Calculated properties

Compound  Symmetry  System  Theory  Remark  Result  expt.
TiMoSi₄  #38  -  PBEsol  -  average DOS within approximately ±0.2 eV of the Fermi level 0.613 states/eV per atom  -
Nb₅S₄  #87  -  r2SCAN+rVV10  -  average DOS within approximately ±0.2 eV of the Fermi level 0.499 states/eV per atom  -
Mo₂As₂O  #166  ε_[0001] = -1.5%, uniaxial  LAK  -  average DOS within approximately ±0.2 eV of the Fermi level 0.685 states/eV per atom; strain energy Es 3.309 meV per atom; uniaxial stress (tension positive) -3.397 GPa  -
body-centered cubic Li  -  -  rev-vdW-DF2  -  average DOS within approximately ±0.2 eV of the Fermi level 0.469 states/eV per atom; average vF 8.671 10⁵ m/s; VRH shear modulus G 5.13 GPa; VRH Young's modulus 13.64 GPa; second-order elastic constant C11 15.09 GPa; second-order elastic constant C12 12.48 GPa  shear modulus = 4.3 GPa (bcc), Young's modulus = 11.4 GPa (β (bcc, A2)), C11 = 13.5 GPa (cubic, single crystal, 298 K, adiabatic), C12 = 11.44 GPa (bcc, single crystal, 298 K)
HfZr  #187  at 1.5 GPa  PBEsol  -  average DOS within approximately ±0.2 eV of the Fermi level 0.900 states/eV per atom; average vF 3.045 10⁵ m/s  -
Ni2Ge  P63/mmc  on the lattice of Ni2In  PBE  -  average DOS within approximately ±0.2 eV of the Fermi level 0.811 states/eV per atom; maximum site-projected spin moment 0.000 Bohr magnetons  -
WGeSi  #8  +3% strain along the [010] axis, no transverse cell relaxation  PBEsol  doubtful  average DOS within approximately ±0.2 eV of the Fermi level 0.150 states/eV per atom  -
Zr2NTe  Pmm2  -  LDA  -  average DOS within approximately ±0.2 eV of the Fermi level 0.569 states/eV per atom  -
Mn₂PCl  #156  -  PBEsol  not the ground state  average DOS within approximately ±0.2 eV of the Fermi level 0.694 states/eV per atom; average vF 1.450 10⁵ m/s; spin polarization near the Fermi level -73.31 %; maximum site-projected spin moment 3.683 Bohr magnetons  -
CaC₆  #221  lattice fixed to that of CaB₆  PBEsol  -  average DOS within approximately ±0.2 eV of the Fermi level 0.543 states/eV per atom  -
ZrTa₂Fe  #123  -  r2SCAN+rVV10  -  average DOS within approximately ±0.2 eV of the Fermi level 0.834 states/eV per atom; average vF 3.713 10⁵ m/s; spin polarization near the Fermi level 1.16 %; maximum site-projected spin moment 1.444 Bohr magnetons  -
Cd₂SSe  #166  lattice fixed to that of Sn₂SSe  PW91  doubtful  average DOS within approximately ±0.2 eV of the Fermi level 0.134 states/eV per atom  -